Formula  System  Theory  Remark  Result
adlayer of acac on Si-terminated PtSi(011) (axes b < a < c)  1.58 nm² cell, acac: acetylacetonate  r2SCAN+rVV10//rev-vdW-DF2  not checked against measurements; lies above a mixture of thinner and denser layers in rev-vdW-DF2  E<sub>f</sub>/adsorbate (mean) at 3.2 per nm², gas references CH<sub>4</sub>, H<sub>2</sub>O and H<sub>2</sub> 4.13 eV
Cu_Mo in MoSi<sub>2</sub>(10-11) (hexagonal, Si termination, site depth 4.6 Å)  -  BEEF-vdW on rescaled rev-vdW-DF2 geometries  the same calculation in rev-vdW-DF2 missed its lab check on pure metals  E<sub>sub</sub> (Cu replacing Mo, solid Cu and Mo as references) 2.84 eV
a-InGaZnO (In:Ga:Zn = 1:1:4)  H atom (neighbours Ga at 1.59 Å (which has 3 O), In at 2.21 Å (5 O); nearest O at 2.54 and 2.57 Å) at interstitial H (charge -1; as H on metal; nearest metals Ga at 1.6 Å, In at 2.2 Å, Zn at 2.5 Å, In at 3.4 Å and Ga at 3.5 Å)  LAK on r2SCAN geometries  such values missed their lab check, which had only other elements; a learned potential made the glass; usually not the lowest form at this charge; includes a lasting rearrangement of the glass  quadrupolar coupling C_Q(²H) 0.081 MHz; EFG tensor asymmetry 0.07
the aqueous reaction HF + Si(OH)3(OGa(OH)2(H2O)) → SiF(OH)3 + Ga(OH)3(H2O)  undissociated molecules at 1 mol/L in pure water, no explicit solvent  PBE0-D3(BJ)/SMD//B3LYP-D4  checked against only a few measurements; the continuum hydrates HF too weakly  reaction Gibbs energy Δ<sub>r</sub>G at 25 °C -20.4 kJ mol⁻¹